Simulation summary

compound & case & functional & remark & isotropic ⁹¹Zr hyperfine coupling a [MHz] \\
\hline
baddeleyite (ZrO2) & Se_O defect, charge +1, spin 1/2, on the O site with 3 Zr at a mean 2.09 Å, about C1 symmetry, nucleus: Zr with 6 O at 2.05 to 2.28 Å and 1 Se at 2.54 Å, 2.54 Å from the atom with the most spin & DD-PBE0 on HSE06 geometries & this charge is never the stable one; the isotropic part is numerically unsure by about 3 MHz; the isotropic part lacks core polarization & -14.8 \\